DFT results

With r2SCAN, we obtain for the CuV9(010) surface (Cmmm) (film thickness 5.9 Å) an electronic DOS in a window of about ±0.2 eV centered on the Fermi energy of 1.258 states/eV per atom.

With HSE06, we obtain for Ag8Rh (I4/mmm) an electronic DOS in a window of about ±0.2 eV centered on the Fermi energy of 0.286 states/eV per atom.

With r2SCAN, we obtain for the GaZr2Y(001) surface (Cmcm) (film thickness 8.3 Å) an electronic DOS in a window of about ±0.2 eV centered on the Fermi energy of 1.050 states/eV per atom.

Calculations on Ta2CN (Cmc21) with HSE03 yield an electronic DOS in a window of about ±0.2 eV centered on the Fermi energy of 0.455 states/eV per atom.

Calculations on Sc3RuPd2 (P4/mmm) with r2SCAN-L yield an electronic DOS in a window of about ±0.2 eV centered on the Fermi energy of 0.544 states/eV per atom.

Calculations on the Al12V(001) surface (Im-3) (film thickness 7.5 Å) with r2SCAN+rVV10 (remark: doubtful) yield an electronic DOS in a window of about ±0.2 eV centered on the Fermi energy of 0.350 states/eV per atom.

Calculations on AlCu6Y2 (P-3m1) with r2SCAN yield an electronic DOS in a window of about ±0.2 eV centered on the Fermi energy of 0.455 states/eV per atom.

Calculations on Sc6Sn2O (P-3m1) with PBEsol yield an electronic DOS in a window of about ±0.2 eV centered on the Fermi energy of 1.175 states/eV per atom, a Voigt–Reuss–Hill shear modulus of 53.28 GPa, an isotropic Young's modulus in the Voigt–Reuss–Hill (VRH) scheme of 132.9 GPa, a C11 of 158.1 GPa, a C12 of 54.25 GPa and a C13 of 51.14 GPa.

Calculations on the (110) surface of BaIrIn2 (Cmcm) (12.3 Å film) with HSEsol+SOC (remark: doubtful) yield an electronic DOS in a window of about ±0.2 eV centered on the Fermi energy of 0.579 states/eV per atom.

Calculations on the (001) surface of Au8ZnAl2 (P-1) (13.2 Å film) with HSE06 yield an electronic DOS in a window of about ±0.2 eV centered on the Fermi energy of 0.270 states/eV per atom.

With BLYP, we obtain for the Ni3PdPtFe5(010) surface (Amm2) (film thickness 7.2 Å) an electronic DOS in a window of about ±0.2 eV centered on the Fermi energy of 0.983 states/eV per atom, a spin polarisation in the vicinity of the Fermi level of -65.41 % and a highest spin magnetic moment among all atomic sites of 3.027 μ_B.

With HSE12s, we obtain for the (010) surface of WPt5 (Cmmm) (11.7 Å film) an electronic DOS in a window of about ±0.2 eV centered on the Fermi energy of 0.688 states/eV per atom.

With vdW-DF3-opt1, we obtain for Mn (P63/mmc) an electronic DOS in a window of about ±0.2 eV centered on the Fermi energy of 1.355 states/eV per atom.

Calculations on the Ni7Fe2(0001) surface (P-31m) (film thickness 6.0 Å) with r2SCAN+rVV10 yield an electronic DOS in a window of about ±0.2 eV centered on the Fermi energy of 0.922 states/eV per atom, a spin polarisation in the vicinity of the Fermi level of -70.36 % and a highest spin magnetic moment among all atomic sites of 3.039 μ_B.

With r2SCAN+SOC, we obtain for the (11-20) surface of LaYSeS (R3m) (12.1 Å film) an electronic DOS in a window of about ±0.2 eV centered on the Fermi energy of 0.476 states/eV per atom.

With r2SCAN+SOC, we obtain for the PdRhScMg(110) surface (F-43m) (film thickness 8.9 Å) (remark: doubtful) an electronic DOS in a window of about ±0.2 eV centered on the Fermi energy of 0.455 states/eV per atom.

With HSE06, we obtain for the Rh4Zr3Mg(11-20) surface (R-3m) (film thickness 4.6 Å) an electronic DOS in a window of about ±0.2 eV centered on the Fermi energy of 0.565 states/eV per atom.

With PBEsol, we obtain for the (11-20) surface of Ni3Au2CuSn6 (P-31m) (10.6 Å film) an electronic DOS in a window of about ±0.2 eV centered on the Fermi energy of 0.581 states/eV per atom.

With r2SCAN, we obtain for the CrTa2(001) surface (I4/mmm) (film thickness 9.7 Å) an electronic DOS in a window of about ±0.2 eV centered on the Fermi energy of 0.640 states/eV per atom.

With PBEsol, we obtain for GaIn2Sr4 (R-3m) an electronic DOS in a window of about ±0.2 eV centered on the Fermi energy of 0.907 states/eV per atom, a Voigt–Reuss–Hill shear modulus of 14.20 GPa, an isotropic Young's modulus in the Voigt–Reuss–Hill (VRH) scheme of 35.84 GPa, a C11 of 46.37 GPa, a C12 of 19.32 GPa and a C13 of 12.22 GPa.

Calculations on the Cr2CoSe4(110) surface (C2/m) (film thickness 10.2 Å) with PBEsol (remark: doubtful) yield an electronic DOS in a window of about ±0.2 eV centered on the Fermi energy of 0.643 states/eV per atom, a spin polarisation in the vicinity of the Fermi level of 29.12 % and a highest spin magnetic moment among all atomic sites of 2.677 μ_B.

With r2SCAN, we obtain for a (10-10) film of Y3PtZn3Si2 (about 12 Å thick (on the ordered crystal's own axes), with La for the outermost Y) an electronic DOS in a window of about ±0.2 eV centered on the Fermi energy of 0.455 states/eV per atom.

With WC, we obtain for the In2Ba3Ge2(100) surface (Immm) (film thickness 4.5 Å) (remark: doubtful) an electronic DOS in a window of about ±0.2 eV centered on the Fermi energy of 0.982 states/eV per atom.

With HSE06, we obtain for the Cu5YLa4(110) surface (P4/mmm) (film thickness 5.0 Å) an electronic DOS in a window of about ±0.2 eV centered on the Fermi energy of 0.884 states/eV per atom.